Calculations on C15H16N2O3 (P-1) with r2SCAN+rVV10 yield an electron occupation of the 2p subshell per carbon atom of 2.7, a normalized first moment of the occupied C 2p projected density of states about the VBM of -5.31 eV, an electron occupation of the 1s subshell per hydrogen atom of 0.7, a normalized first moment of the occupied H 1s projected density of states about the VBM of -5.71 eV, an electron occupation of the 2p subshell per oxygen atom of 4.6 and a normalized first moment of the occupied O 2p projected density of states about the VBM of -3.71 eV.